At the PET-OMat-S (machine-learned potential) level, ordered Zr₀.₅Ti₀.₅O₂ in #4 (+3% uniaxial strain along [010]) shows a volume of 11 Å³ per atom.

At the PET-OMat-S (machine-learned potential) level, ZnCd₃S₃Se in #44 shows a shear modulus (Hill average) of 20.20 GPa, a Young's modulus (Hill average) of 53.83 GPa, a highest zone-centre vibration of the computed cell of 280.0 cm⁻¹ and an energy relative to the R3m order of 1.388 meV/atom.

At the r2SCAN+D4 level, ordered AlP₀.₅As₀.₅ in #160 (+1.5% uniaxial strain along [0001]) shows a theoretical band gap of 1.6 eV.

At the DFT (PBEsol) level, a two-dimensional structure of PtTe₂ shows a mean in-plane Young's modulus of the sheet of 61.42 N/m.